Formula  Symmetry  Case  Method  Remark  Result
clean (110) facet of Mo  -  reaction MoO2Cl2 → MoO2Cl* + Cl* at a full inhibitor layer of butylamine (bound by BuNH2 → C4H10N* + ½ H2; 5.9 per nm²), 1.54 nm² surface unit cell, gas-phase pressure of 10 Pa  transition-state theory on optB88-vdW//r2SCAN+rVV10  not checked against measurements; from a constrained structure, not a true saddle; the adsorbed precursor is ionized, so this holds only at about one per cell; the inhibitors move aside, over an unknown barrier; the rate leaves out the wait in a deeper state, so may be far too fast; the top may be a constrained point on the way into the layer; with estimated vibrations  log10 of the net rate per site in s⁻¹, ignoring competing reactions (250 °C) -16.2; log10 of the net rate per site in s⁻¹, ignoring competing reactions (400 °C) -12.7; log10 of the net rate per site in s⁻¹, ignoring competing reactions (550 °C) -10.4
CoCp2 adsorbed on fluorinated monoclinic HfO2(001), with 7.6 bridging F per nm²  -  coverage 0.95 per nm², intact  ωB97M-V//r2SCAN+rVV10  not checked against measurements; one of several forms of this termination; the surface is metastable, as it has a lower form  adsorption energy (negative if bound) -0.97 eV
*AlClI → *AlCl + *I on Al3Ti(110) (Al-terminated)  -  -  r2SCAN+rVV10//rev-vdW-DF2  the same calculation in rev-vdW-DF2 missed its lab check; the top lies below the separated reactants or products  activation barrier from the adsorbed reactant 0.21 eV
amorphous Ga2O3 (a-Ga2O3)  -  O atom (neighbours Ga at 1.85 Å (which has 5 O), Ga at 1.85 Å (5 O), Ga at 1.96 Å (5 O)), defect-free, melt-quenched sample 2, broadened by 1 eV, energy scale aligned to the experimental peak of ZnO  LAK with a full core hole on r2SCAN geometries  not checked against measurements; a learned potential made the glass  peak cross-section of the O K-edge absorption (1st of 3 peaks) 1.10 Mb; peak cross-section of the O K-edge absorption (2nd of 3 peaks) 0.73 Mb; peak cross-section of the O K-edge absorption (3rd of 3 peaks) 0.47 Mb
Ge-doped anatase TiO2 (3 Ge replacing Ti per 8 f.u.)  -  single stress-free SQS cell, P2  DD-PBE0 on r2SCAN+rVV10 geometries  not checked against measurements  calculated band gap 4.01 eV
an adlayer of N(CH3)2 on Si-terminated IrSi(011) (axes b < a < c)  -  1.57 nm² cell  r2SCAN+rVV10//rev-vdW-DF2  not checked against measurements  mean formation energy per adsorbate (4.4 per nm², against CH4(g), NH3(g) and H2(g)) 0.94 eV; mean formation energy per adsorbate (5.1 per nm², against CH4(g), NH3(g) and H2(g)) 1.01 eV
gas-phase silylation Ir(acac)(CO)2 + SiH4 → Ir(SiH3)(CO)2 + Hacac  -  Hacac: acetylacetone (enol), acac: acetylacetonate  ωB97M-V//ωB97X-D3(BJ)  not checked against measurements  transition-state enthalpy at 298 K (relative to the separated reactants, singlet path, step 1 of 2) 57.3 kJ/mol
Hf-Cd compound HfCd  #129  geometry optimized at the r²SCAN level  r2SCAN + spin-orbit coupling + Boltzmann transport with a constant mean free path  the same calculation in r2SCAN missed its lab check; a component's sign depends on the scattering that is assumed  ordinary weak-field Hall coefficient at 295 K (negative if electron-like) (field along a) 5.73 ×10⁻¹⁰ m³/C; ordinary weak-field Hall coefficient at 295 K (negative if electron-like) (field along c) -1.52 ×10⁻¹⁰ m³/C; ordinary weak-field Hall coefficient at 295 K (negative if electron-like) (averaged over directions) 3.31 ×10⁻¹⁰ m³/C
clean (110) facet of W  -  reaction FC6H4NH2 → C6H5FN* + H* (by N-H scission), cell footprint 1.13 nm²  optB88-vdW//r2SCAN+rVV10  r2SCAN+rVV10 missed its lab check on barriers  activation barrier (from the adsorbed state) 0.92 eV; transition-state energy (relative to the separated reactants) -1.86 eV
HfO2 on In-terminated InAs(001)  -  In atom (bonded to 2 O at 2.02 to 2.17 Å and 2 As at 2.65 to 2.69 Å; 0.5 Å into the InAs from the interface) in a stack  HSE06 ΔSCF  atoms' shifts narrowly missed their lab check; one small model of the interface  core-level In 3d binding-energy shift (relative to the mean line inside the InAs) 0.11 eV
polar orthorhombic (Pca21) Hf0.5Zr0.5O2 with Ca on 6.25% of the cation sites and compensating vacancies on 3.12% of the O sites  -  no applied stress, random alloy modelled by one Hf15Zr15Ca2O62 SQS, single-domain, axis convention: 1 the longest axis, 3 parallel to P on the fluorite-referenced branch  DFT-PBEsol  not checked against measurements  elastic constant C11 344 GPa; elastic constant C22 357 GPa; elastic constant C33 361 GPa; elastic constant C23 125 GPa; elastic constant C13 116 GPa; elastic constant C12 142 GPa
polar orthorhombic (Pca21) HfO2 with Sr on 3.12% of the cation sites and compensating vacancies on 1.56% of the O sites  -  (001) film at +2% biaxial strain, one quasi-random Hf31SrO63 cell, single domain, axis 1 the long one and 3 along the polarization as counted from fluorite  DFT-r2SCAN  not checked against measurements  elastic constant C11 190 GPa; elastic constant C22 353 GPa; elastic constant C33 346 GPa; elastic constant C23 99 GPa; elastic constant C13 45 GPa; elastic constant C12 50 GPa